| Compound | Symmetry | Functional | Result |
|---|---|---|---|
| RbTi2Cl7 | P21/m, #11 | HSE06 | theoretical minimum direct energy gap 2.77 eV |
| CaAu2Ga2 | P4/nmm, #129 | r²SCAN | width of the photon-energy range with hyperbolic dispersion 0.00 eV; mean imaginary part of the interband dielectric function from 800 to 2500 nm 45 |
| La2Co2Zn2C | C2/m, #12 | r²SCAN | net magnetic moment μ 0.00 μB per atom |
| HfPtAu2 | Pmmn, #59 | r²SCAN | ε2 at 3 eV excluding the intraband (Drude) term 19; ε2 at 5 eV excluding the intraband (Drude) term 12 |